Computed values

Formula & System & Theory & Remark & Result \\
\hline
monoclinic ZrO2 & La incorporated on the Zr sublattice (La_Zr), charge +2, spin 3/2, about C1 symmetry, nucleus: Zr with 7 O at 2.01 to 2.35 Å, 7.51 Å from the atom with the most spin & DD-PBE0 on HSE06 geometries & a lower, rearranged state exists & ⁹¹Zr nuclear quadrupole coupling constant (NQCC) -43.6 MHz; Voronoi atomic spin population ρ -0.014 electrons \\
splitting of the SiH-Si bond by NH2O⁻ at a (111)-type corner atom of a water-solvated ten-atom silicon cage with dangling bonds saturated by hydrogen & with 3 extra explicit water molecules and 1 M etchant, via an associative route & ωB97M-V/SMD//B3LYP-D4 & this method missed its lab check & G(reactant complex) − G(separated reactants) at 25 °C 22.3 kJ/mol; G(TS1) − G(separated reactants) for Si–O formation at 25 °C 31.3 kJ/mol; relative free energy ΔG of the adduct IM1 at 25 °C (separated reactants taken as zero) 6.5 kJ/mol; ΔG of the second intermediate vs. separated reactants (bond broken, new group bound to the center, 25 °C) 39.6 kJ/mol; G_rel of the 3rd TS (H transfer, T = 25 °C, zero at separated reactants) 69.2 kJ/mol; Gibbs energy ΔG of the post-reactive complex relative to the reactants at infinite separation (25 °C) -36.3 kJ/mol \\